Simulation summary

Calculations on a (010) slab of Cu<sub>2</sub>GeTe<sub>3</sub> (copper germanium telluride) (Imm2, No. 44) (18.8 Å thick film) with r2SCAN+SOC yield an E<sub>vac</sub> − E<sub>F</sub> of 4.7 eV.
Calculations on the (110) surface of HfZr2CN2 (I4/mmm) (11.4 Å film) with PBEsol yield an E<sub>vac</sub> − E<sub>F</sub> of 2.7 eV.
Calculations on the Zr<sub>8</sub>N<sub>2</sub>O<sub>3</sub>(110) surface (C2/m, No. 12) (11.0 Å thick film) with PBEsol yield an E<sub>vac</sub> − E<sub>F</sub> of 3.2 eV.
With HSEsol, we obtain for the Ti<sub>6</sub>C<sub>2</sub>O(001) surface (P4<sub>2</sub>/mnm, No. 136) (18.3 Å thick film) an E<sub>vac</sub> − E<sub>F</sub> of 3.2 eV.
With r2SCAN+rVV10, we obtain for the (110) surface of TiWCr2N2 (P4mm) (6.2 Å film) an E<sub>vac</sub> − E<sub>F</sub> of 4.0 eV.
Calculations on a sheet of VSn3SSe7 (Cm) (1 layer) with LDA yield an E<sub>vac</sub> − E<sub>F</sub> of 5.7 eV.
With r2SCAN+D3(BJ), we obtain for the MgIn<sub>2</sub>(001) surface (C2/c, No. 15) (6.9 Å thick film) an E<sub>vac</sub> − E<sub>F</sub> of 4.0 eV.
With mBEEF, we obtain for the (11-20) surface of CaMgAu2 (R-3m) (4.7 Å film) an E<sub>vac</sub> − E<sub>F</sub> of 3.1 eV.
Calculations on the Au<sub>3</sub>Sn<sub>2</sub>Bi(010) surface (P2<sub>1</sub>/m, No. 11) (8.4 Å thick film) with r2SCAN yield an E<sub>vac</sub> − E<sub>F</sub> of 4.3 eV.
Calculations on the (010) surface of Pb4SnSSe4 (C2/m) (6.4 Å film) with revTPSS yield an E<sub>vac</sub> − E<sub>F</sub> of 3.9 eV.
With vdW-DF3-opt2, we obtain for the (001) surface of Hf2NiC (Cmcm) (5.1 Å film) an E<sub>vac</sub> − E<sub>F</sub> of 4.1 eV.
With HSE12s, we obtain for the (100) surface of YIrSi3 (I4mm) (4.2 Å film) an E<sub>vac</sub> − E<sub>F</sub> of 4.5 eV.
Calculations on the (001) surface of TiGa2 (I41/amd) (12.1 Å film) with r2SCAN yield an E<sub>vac</sub> − E<sub>F</sub> of 4.1 eV.
Calculations on the (11-20) surface of IrPd5 (P-6m2) (8.2 Å film) with LDA yield an E<sub>vac</sub> − E<sub>F</sub> of 5.1 eV.
Calculations on the ordered Ta<sub>0.5</sub>Nb<sub>0.5</sub>W(110) surface (Fm-3m, No. 225) (4.5 Å thick film) with HSE06 yield an E<sub>vac</sub> − E<sub>F</sub> of 4.7 eV.
With HSE06, we obtain for a (10-10) film of ScZr8 (about 7 Å thick ({11-20} on the underlying hexagonal axes), with Hf for the outermost Zr) an E<sub>vac</sub> − E<sub>F</sub> of 4.3 eV.